Calculated properties

1. Fe7Ni5 (P4/mmm): r2SCAN meta-GGA bulk modulus 185 GPa
2. Cu5Si2S7 (Cc, #9): r2SCAN meta-GGA bulk modulus 87 GPa
3. cubic scandium dodecaboride: r2SCAN+rVV10 bulk modulus 226 GPa
4. Li3Cu4 (R3): r2SCAN meta-GGA bulk modulus 67 GPa
5. Mg31ZrC48 (Cm, #8): r2SCAN meta-GGA bulk modulus 118 GPa
6. Ti2IrGa3 (P63/mmc, #194): r2SCAN meta-GGA bulk modulus 160 GPa
7. Y5Ni2 (C2/c): DFT (PBEsol) bulk modulus 58 GPa
8. CsCO2N5 (C2/c, #15): r2SCAN meta-GGA bulk modulus 15 GPa
9. C2H2N6 (P21/c, #14): r2SCAN+rVV10 bulk modulus 27 GPa
10. BiIn3Te2 (I4/mmm, #139): r2SCAN meta-GGA bulk modulus 46 GPa
11. Rh18Zn11B8 (P4/mbm): r2SCAN meta-GGA bulk modulus 216 GPa
12. MgCdSi2As4 (I-4, #82): r2SCAN+rVV10 bulk modulus 69 GPa
13. ε-Ag3Sn (Pmmn): r2SCAN+rVV10 bulk modulus 97 GPa
14. Rb2Te3O7 (P-1): r2SCAN meta-GGA bulk modulus 21 GPa
15. MgRu5Ga6 (Immm, #71): r2SCAN meta-GGA bulk modulus 189 GPa
16. Cu3Ga3Te4Se2 (C2, #5): r2SCAN+rVV10 bulk modulus 62 GPa